- amorphous Ga-Zn oxide (Ga:Zn = 1:2), Zn atom (bonded to 5 O; 3.93 Å from the defect) at an O vacancy (charge +2; the missing O was bonded to 3 Zn; nearest metals Zn at 1.8 Å, Zn at 1.9 Å, Ga at 3.0 Å, Ga at 3.1 Å and Ga at 3.2 Å): r2SCAN (remark: not checked against measurements; a learned potential made the glass; includes a lasting rearrangement of the glass; without the cell's charged background, about 0.2 eV higher per unit of positive charge; with the core hole its sign may differ) initial-state chemical shift of the Zn 1s binding energy from its mean in the defect-free film 0.40 eV, initial-state zinc 1s core-electron binding energy minus that of the same atom without the defect 0.16 eV
- amorphous InGaZnO_x (In/Ga/Zn molar ratio 1/1/4), Zn atom (neighbours O at 1.90 and 1.92 Å; H at 1.60 Å; nearest metal Zn at 2.98 Å; 1.6 Å from the defect) at an O vacancy with one H 3.0 Å away (charge -1; as H on metal; the missing O was bonded to 1 In and 2 Zn; the metals nearest to the vacant site are In at 1.5 Å, Zn at 1.7 Å, Zn at 2.6 Å, Ga at 3.1 Å and Zn at 3.1 Å): r2SCAN (remark: not checked against measurements; a learned potential made the glass; metals trap two of the electrons, and in HSE06 such forms are almost never as stable as charge +1; without the cell's charged background, about 0.2 eV higher per unit of positive charge; with the core hole its sign may differ) initial-state chemical shift of the Zn 1s binding energy from its mean in the defect-free film 0.80 eV, initial-state zinc 1s core-electron binding energy minus that of the same atom without the defect 0.99 eV